{"formula": "interstitial H near the interface of Al2O3 on Si(001)", "case": "1.0 Å into the amorphous Al2O3 from interface 2, the lower (001) face of Si against Al2O3, bonded to 1 O at charge +1, bonded to 1 Si at charge -1", "xc": "HSE06", "remark": "one site in one model; its depth differs with its charge; this method missed its lab check", "ε(+1/-1) − E_VBM, Si [eV]": 0.92, "thermodynamic transition level (+1/-1), energy below the conduction band minimum of Si [eV]": 0.21, "Fermi level above the amorphous Al2O3 VBM at which charge states +1 and -1 have equal formation energy [eV]": 4.26, "conduction band minimum of amorphous Al2O3 minus the (+1/-1) charge transition level [eV]": 1.18}
{"formula": "near-interface Si vacancy with added H at Si3N4 on Si(001)", "case": "at a depth of 3.8 Å in the Si from interface 1", "xc": "HISS", "remark": "one site in one model; the passivant doesn't stay bonded at the defect; includes a wider rearrangement of the stack; the same calculation in HSE06 missed its lab check", "ε(+1/0) − E_VBM, Si [eV]": 0.83}
{"formula": "F_i close to the Si(001)–Si4O5N2 boundary", "case": "within amorphous Si4O5N2, 0.6 Å off interface 2, attached to 1 Si in charge state q = +1, to 1 Si in charge state q = -1", "xc": "HSE06", "remark": "one site in one model; includes a wider rearrangement of the stack; its rebonding leaves an atom further out short of a bond; this method missed its lab check", "ε(+1/0) − E_VBM, Si [eV]": 0.68, "thermodynamic transition level (+1/0), energy below the conduction band minimum of Si [eV]": 0.45, "Fermi level above the amorphous Si4O5N2 VBM at which charge states +1 and 0 have equal formation energy [eV]": 2.91, "conduction band minimum of amorphous Si4O5N2 minus the (+1/0) charge transition level [eV]": 3.09}
{"formula": "B_Si + H near the SiO2/Si(001) interface", "case": "at a depth of 0.6 Å in the Si from interface 1", "xc": "TASK", "remark": "one site in one model; one charge is only metastable; the same calculation in HSE06 missed its lab check", "ε(+1/0) − E_VBM, Si [eV]": -2.43, "ε(0/-1) − E_VBM, Si [eV]": 3.21, "ε(0/-2) − E_VBM, Si [eV]": 2.05}